DFT results

reaction Si2H6* + Cl* → SiH3SiH2* + HCl* on Si-terminated MnP-type RhSi(011) (axes b < a < c) precovered with 8.8 Cl per nm², periodic surface cell of 1.58 square nanometres | RPBE//rev-vdW-DF2 (remark: the clean surface was searched harder than the layer; DFT didn't follow the whole path; it binds differently on the clean surface) | transition-state energy relative to that on the clean surface, both referenced to the gas phase: 1.98 eV
reaction AlH3(N(CH3)3)* → AlH3* + N(CH3)3* on Al-terminated RuAl(100) precovered with 1.9 chd per nm², 1.61 nm² cell, chd: 1,3-cyclohexadiene | RPBE//rev-vdW-DF2 (remark: only an estimate, as no saddle converged; the clean surface's cell may differ in width) | transition-state energy relative to that on the clean surface, both referenced to the gas phase: -0.04 eV